Simulation summary

bare Rh(111) slab, surface Rh atom (bonded to 9 Rh, and to Cl and Hf of the adsorbate; 0.1 Å above the adsorbate-free surface's top heavy atom; one of 2 alike) beside the adsorbed product of the step HfCl4 → HfCl3* + Cl*, adsorbed at a surface density of 1.01 × 10¹⁴ per cm² by r2SCAN ΔSCF on r2SCAN+rVV10 geometries (remark: its lab check passed, but had no case like this; the product may have lower forms) → binding energy of the Rh 3d5/2 photoemission line (zero at the Fermi level, calibrated using one measured line) 306.92 eV, Rh 3d5/2 relative binding energy (substrate line set to zero) -0.30 eV, Rh 3d5/2 CLS in the initial-state approximation, relative to the substrate peak -0.38 eV, relaxation contribution to the Rh 3d5/2 chemical shift with respect to the substrate peak 0.08 eV